Simulation summary

Zr6RuO (P-1) was studied in r2SCAN, where its formation energy equals -0.89 eV atom⁻¹.